DFT results

Pb3CdSTe3 (space group R3m) was studied in HSE, where its lattice constant a equals 4.434 Å, its lattice constant c equals 43.29 Å, its density equals 7.763 g/cm³ and its mean distance to the nearest neighbour equals 3.081 Å.